Simulation summary

crystal; case; method; remark; greatest force pulling the Cl back [eV/Å]; rise of the Cl at the greatest force [Å]; angle of its flight from the normal (as the Cl comes clear) [degrees]; kinetic energy of its lateral motion (as the Cl comes clear) [eV]; kinetic energy of the slab (as the Cl comes clear) [eV]; largest displacement in the slab (as the Cl comes clear) [Å]
(110) surface of NiAl, initially bare, with 4.3 chlorine atoms added per square nanometer; recoil ejection of Cl from the surface, kick along the outward normal to the Cl atom, which has 1 Cl-Ni and 1 Cl-Al bonds to the surface and is outermost, 0.92 nm² cell at 0 K, one trajectory after a recoil of 4.006 eV; r2SCAN molecular dynamics; -; 1.77; 0.67; 12; 0.04; 0.22; 0.28
clean Al(111) surface after addition of 1.2 Cl/nm²; recoil ejection of Cl from the surface, outermost Cl atom with 1 Cl-Al bond to the surface, 4.799 eV recoil along the outward surface normal, 0.83 nm² cell, 0 K, single trajectory; r2SCAN molecular dynamics; the fragment may still share charge with the slab where its flight was stopped; 1.93; 0.60; 0; 0.00; 0.08; 0.97
rearranged form of bare β-Ga2O3(010), then modified (O replaced by 2 Cl: 0.7 per nm²); recoil ejection of Cl from the surface, one trajectory with 5.854 eV imparted along the outward normal to the topmost atom, Cl, held to the surface by 2 Cl-Ga bonds, 1.37 nm² surface cell at 0 K; r2SCAN molecular dynamics; -; 2.22; 0.70; 28; 0.27; 0.30; 0.73
Si(110), with one H on each top Si atom, then modified (added HCl: 0.8 per nm²); recoil ejection of Cl from the surface, kick along the outward normal to the Cl atom, which has 1 Cl-Si bond to the surface and lies 0.85 Å below the highest atom, 1.25 nm² cell at 0 K, one trajectory after a recoil of 5.128 eV; r2SCAN molecular dynamics; -; 2.33; 0.69; 27; 0.15; 0.31; 0.34